First-principles data

formula  symmetry  system  functional  theoretical E_gap [eV]
monoclinic Si5GeN8  Cc  (001) biaxial strain, ε = -1%  HSE06@PBE  6.00